First-principles data

SiO2 on Si0.75Ge0.25(001) strained to Si, Si dangling bond (backed by two Si and one Ge, a model of the Pb1 centre) near the interface, 1.0 Å into the Si0.75Ge0.25 from interface 1, total charge +1, reaction: Si-H + H on an anion → bare Si + H2 by r²SCAN (remark: one path at one site in one model; the H2 is bound to the site; the reactants have a lower arrangement; the same calculation in HSE06 missed its lab check) -> E_IS relative to isolated DB⁰ + H2(g) + h⁺ at the Si0.75Ge0.25 VBM 0.48 eV
threefold-coordinated Si with back bonds to one Ge, one O and one Si near the interface of HfO2/SiO2 on Si-strained Si0.75Ge0.25(001), 0.6 Å into the Si0.75Ge0.25 from interface 1, the upper (001) face of Si0.75Ge0.25 against SiO2, total charge +1, reaction: Si-H + H on an anion → bare Si + H2 by HISS (remark: one path at one site in one model; the reactants have a lower arrangement; the same calculation in HSE06 missed its lab check) -> E_IS relative to isolated DB⁰ + H2(g) + h⁺ at the Si0.75Ge0.25 VBM -0.37 eV